crystal; symmetry; system; method; strain energy per atom [meV per atom]; average in-plane stress (tensile positive) [GPa]
rhombohedral Zn3GeO4; R3m, No. 160; biaxial ε∥ = +1.5%, (0001) plane; r²SCAN+rVV10; 4.030; 3.667